| formula | system | functional | H-Cl bond distance (bond that forms during the reaction) [Å] | Mayer bond order of the H–Cl bond formed in the reaction |
|---|---|---|---|---|
| the product complex of the gas-phase protolysis RhCl3 + HI → RhCl2I + HCl | singlet | ωB97X-D3(BJ) | 1.30 | 0.91 |
| reactant complex of the gas-phase protolysis TiCpCl3 + HCOOH → Ti(HCOO)CpCl2 + HCl | spin multiplicity 1 | ωB97X-D3(BJ) | 2.33 | 0.08 |